Calculated properties

| Compound | Case | Functional | Remark | Vacancy exchange barrier with a neighboring W vacancy [eV] |
|---|---|---|---|---|
| substitutional P on the W site in amorphous W$_{36}$Si$_{14}$N$_{50}$ | mean value over the sites sampled | r2SCAN | not checked against measurements; a learned potential made the glass; some hops don't start from their lowest state; the glass settled further at some sites; sites were chosen for an easy hop of the host's atom | 1.10 |
| substitutional Li on the W site in amorphous W$_{50}$Si$_{20}$N$_{30}$ | mean value over the sites sampled | r2SCAN | not checked against measurements; a learned potential made the glass; other atoms move most in some hops; some hops end in hardly any well; only 2 sites gave a value; sites were chosen for an easy hop of the host's atom | 0.56 |